Computed values

| Formula | Space group | Case | measured | Functional | Remark | Result |
|---|---|---|---|---|---|---|
| MoSi$_2$ (molybdenum disilicide) | No. 139 | (102)-oriented surface, outer planes as cut: Si/Si/Mo/Si at depths of 0.0/0.4/0.8/1.2 Å, axes: 3.2 × 3.2 × 7.9 Å | MoSi2 (I4/mmm): work function = 4.73 eV | optB88-vdW//rev-vdW-DF2 | not checked against measurements | vacuum work function 5.20 eV |
| rock-salt yttrium monophosphide | - | cell and coordinates from the r²SCAN meta-GGA | - | r2SCAN meta-GGA | - | ⟨v$_F$⟩ 6.04 ×10⁵ m/s |
| Al(C$_2$H$_5$)$_3$* + ScCl$_3$* → Al(C$_2$H$_5$)$_3$Cl* + ScCl$_2$* step on the (111) surface of Al$_3$Sc with mixed Al/Sc termination | - | - | - | RPBE//rev-vdW-DF2 | the saddle is only one stage's, and another may be higher; DFT didn't follow the whole path | activation energy E$_a$ (reference: reactants adsorbed separately) 1.31 eV |
| InGaZnO$_4$ (IGZO) | No. 10 | interstitial nitrogen (N$_\text{i}$), cation-ordered phase, lowest-total-energy configuration at each defect charge | - | HSE06 hybrid DFT | the supercell may bias an open shell's anisotropy; not checked against measurements | formation energy change ΔE$_{form}$ at the VBM for defect charge +2 and a -1.5% hydrostatic change in cell volume 290 meV; formation energy change ΔE$_{form}$ at the VBM for defect charge +2 and a +1.5% hydrostatic change in cell volume -283 meV; formation enthalpy change of the defect in charge state +2 with -2% equibiaxial strain in the (001) plane, Fermi energy at the valence-band edge -109 meV; formation enthalpy change of the defect in charge state +2 with +2% equibiaxial strain in the (001) plane, Fermi energy at the valence-band edge 48 meV; ΔE$_f$ (q = +2, E$_F$ = E$_{VBM}$) at -1% strain under uniaxial stress along [100] 74 meV; ΔE$_f$ (q = +2, E$_F$ = E$_{VBM}$) at +1% strain under uniaxial stress along [100] -78 meV |
| pyridine adsorbed on bare wurtzite ZnO(10-10) | - | coverage 0.75 per nm², intact | - | HSE06-D3//r2SCAN+rVV10 | - | electronic adsorption energy ΔE$_{ads}$, exothermic negative -1.52 eV |
| gaseous SnFCl | - | name: chlorofluorotin | - | ωB97M-V without VV10//ωB97X-D3(BJ) | - | total dipole moment 3.48 D |
| amorphous indium gallium zinc oxide with an atomic ratio of In:Ga:Zn = 5:1:3 | - | In atom (bonded to 6 O; 3.46 Å from the defect) at interstitial H (charge -1; as H on metal; nearest metals Zn at 1.7 Å, In at 2.0 Å, In at 3.0 Å, Zn at 3.1 Å and In at 3.5 Å) | - | r2SCAN meta-GGA | not checked against measurements; a learned potential made the glass; usually not the lowest form at this charge; without the cell's charged background, about 0.2 eV higher per unit of positive charge; with the core hole its sign may differ | In 1s binding energy shift in the initial-state approximation, relative to the In mean in the pristine film -0.57 eV; In 1s binding energy shift in the initial-state approximation, relative to the same atom without the defect 0.03 eV |
| hydroxylated monoclinic ZrO$_2$ (-111) surface with a bridging OH density of 4.5 nm⁻² | - | reaction Ru(tmm)(CO)3 → Ru(tmm)(CO)2* + CO (Ru(tmm)(CO)3 = tricarbonyl(trimethylenemethane)ruthenium), in-plane cell area 1.33 nm², pressure of the gas 10 Pa | - | transition-state theory on HSE06-D3(BJ)//r2SCAN+rVV10 | r2SCAN+rVV10 missed its lab check on sticking probabilities | Arrhenius activation energy E$_a$ with the adsorbed state as initial state, T = 250 °C 1.58 eV; common logarithm of the forward reaction rate coefficient (per second, from the adsorbed state) at 250 °C -2.5; log k$_b$ (base 10, backward reaction, s⁻¹) at 250 °C 8.8; log10 of the reactive uptake coefficient at 250 °C -12.4 |
| hydroxylated α-Al$_2$O$_3$(0001) (15.3 bridging OH/nm²) | - | ordered monolayer of the aminosilane C15H35NSi (O-H* + R-SiMe2(NMe2) → O-SiMe2R* + HNMe2, R = undecyl), 2.56 × 10¹⁴ molecules/cm², 2 per cell | - | rev-vdW-DF2 | - | number of tail bonds in the gauche conformation 0 per cell; ⟨N$_{bonds}$⟩ (molecule–surface) 1 per molecule; bond length ⟨r(Si_mol–O_surf)⟩ 1.67 Å |
| non-crystalline Ga-Zn oxide of metal composition Ga:Zn = 1:5 | - | Zn atom (bonded to 4 O at 1.96 to 2.02 Å), no defects, quench #1 | - | HSE06 on r2SCAN geometries | such values missed their lab check; a learned potential made the glass | ⁶⁷Zn quadrupolar coupling constant C_Q 16.9 MHz |
| HfO$_2$ in space group Pca2₁ (No. 29) | - | film orientation (001), biaxial strain -3%, switching mode uniform, path with polar and spacer layers exchanged | - | r2SCAN+rVV10 | - | volume per cation site at the transition state 31.76 Å3; computed band gap (at the transition state) 5.06 eV |
| wurtzite aluminum nitride | No. 186 | interstitial nickel (Ni$_\text{i}$), ground-state configuration along the migration path | - | r2SCAN meta-GGA | not checked against measurements | Ω$_{rel}$ at q = 0 10.9 Å3 |
| C | Fd-3m | Mg on C's site, charge -2, no free-carrier scattering, 1e20 defects/cm³ | - | r2SCAN + T-matrix and Boltzmann transport | this method missed its lab check on dopants that give free carriers | average phonon-defect scattering rate at 4 THz due to force-constant changes only 0.46 ns⁻¹; average phonon-defect scattering rate at 6 THz due to force-constant changes only 2.7 ns⁻¹; average phonon-defect scattering rate at 8 THz due to force-constant changes only 12 ns⁻¹; average phonon-defect scattering rate at 12 THz due to force-constant changes only 340 ns⁻¹; average phonon-defect scattering rate at 16 THz due to force-constant changes only 190 ns⁻¹; average phonon-defect scattering rate at 24 THz due to force-constant changes only 110 ns⁻¹ |
| interstitial C at the Σ9 (221)[1-10] symmetric tilt grain boundary in fluorite CoSi2 | - | boundary loaded with 0.79 solute atoms per nm² | - | PBEsol + Landauer transport | the same calculation in r2SCAN missed its lab check on pure metals' clean boundaries; may not be converged | impurity-induced excess boundary resistance (resistance × area) -0.15 fΩ m²; RA 1.75 fΩ m²; mean probability of electron backscattering at the interface 58.9 %; Landauer–Büttiker conductance per unit area 0.3370 ×10¹⁵ S/m² |
| near-interface V_O in a Hf$_{0.5}$Zr$_{0.5}$O$_2$/SiO$_2$/Si(001) heterostructure | - | 4.7 Å into the amorphous Hf0.5Zr0.5O2 from interface 3, the second interface of SiO2 with Hf0.5Zr0.5O2, at a site bonded to 2 Hf + 1 Zr, Fermi level at the VBM of Si, against O2 molecules | - | HISS | one site in one model; not checked against measurements | ΔH$_f$ (q = 0) 6.75 eV |
| oxygen vacancy in Ru(0001)/a-Al$_2$O$_3$/Ru(0001) stack | - | 2.2 Å from the outermost electrode layer at interface 2, site with 2 Al + 1 Ru nearest neighbours, areal density 10.5×10¹³ cm⁻² | - | r2SCAN meta-GGA | one site in one model | number of electrons transferred from the defect to the electrode (Bader) 1.34; shortest cross-vacancy distance d_Al–Ru 2.55 Å |